DFT results

With DFT-PBEsol, we obtain for diffusion of the pair of substitutional Nb and a vacancy on Al sites along the Σ5 (310)[001] symmetric tilt grain boundary in CsCl-type IrAl (remark: not checked against measurements) a migration barrier (along [001]) of 2.80 eV, a migration barrier (along [1-30]) of 5.22 eV, a migration barrier in the easiest direction minus the bulk's of -1.01 eV and a migration barrier in the easiest direction minus the bulk's, plus the segregation energy of -2.48 eV.

With hybrid DFT (HSE06), we obtain for Ti migration by the interstitial mechanism in cubic Y2O3 (Ia-3) (path: the lowest for long-range travel, charge +4) (remark: depends on the cell's size; not checked against measurements) a migration barrier of 1.97 eV, a migration volume (positive if pressure raises the barrier) of -1.0 Å³, a slope of the migration barrier with tensile biaxial strain in the (001) plane (minimum over orientations) of -172 meV/%, a slope of the migration barrier with tensile biaxial strain in the (001) plane (maximum over orientations) of 129 meV/%, a slope of the migration barrier with tensile strain under uniaxial stress along [110] (minimum over orientations) of -155 meV/% and a slope of the migration barrier with tensile strain under uniaxial stress along [110] (maximum over orientations) of 149 meV/%.

With DFT (r2SCAN), we obtain for vacancy-mediated Ag diffusion in Mo2C (dimolybdenum carbide) (Pbcn) (substituting for Mo, with an Mo vacancy partner, cell setting a < c < b) (remark: not checked against measurements; activation energies built on it missed their lab check) a migration barrier (in all three dimensions) of 3.02 eV and a top of the highest hop in which the guest moves (above the lowest guest-vacancy pair) of 1.30 eV.

With DFT (r2SCAN), we obtain for diffusion of the pair of substitutional Zr and a vacancy on Si sites along the (112)[1-10] symmetric tilt grain boundary in C11b WSi2 (remark: not checked against measurements) a migration barrier (along [1-10]) of 4.40 eV, a migration barrier (along [11-1]) of 5.14 eV, a migration barrier in the easiest direction minus the bulk's of 2.64 eV and a migration barrier in the easiest direction minus the bulk's, plus the segregation energy of -0.56 eV.

Calculations on Pd_i migration in HfC (hafnium monocarbide) (Fm-3m) with DFT (r2SCAN) (remark: not checked against measurements) yield a migration barrier (in all three dimensions) of 1.98 eV, a solution energy at the highest saddle (against bulk Pd) of 9.09 eV, an energy of the true interstitial above the lowest form, where it takes a host atom's site of 1.26 eV and a migration barrier as a true interstitial, never resting on a host atom's site of 0.73 eV.

With optB86b-vdW on r²SCAN geometries, we obtain for vacancy-mediated Fe diffusion in W (tungsten) (Pm-3n) (substitutional on the W site, paired with V_W) (remark: not checked against measurements) a migration barrier (in all three dimensions) of 2.74 eV, a top of the highest hop in which the guest moves (above the lowest guest-vacancy pair) of 2.36 eV and a solute-vacancy binding energy (positive if they attract) of 0.02 eV.